{"formula": "OH-terminated α-cristobalite SiO2(101) with 4.9 single Si-OH groups per nm²", "case": "band of the bend of OH bonded to Si (mixed with the Si-O stretch of OH bonded to Si; motion of the slab's own bonds; one mode per cell) at the reacting site before the step O-H* + Ir(EtCp)(cod) → O-Ir(cod)* + EtCpH (cod = 1,5-cyclooctadiene), slab model with a cell area of 1.6 nm²", "xc": "PBEsol", "remark": "such values missed their lab check in r2SCAN+rVV10", "harmonic wavenumber [cm-1]": 991}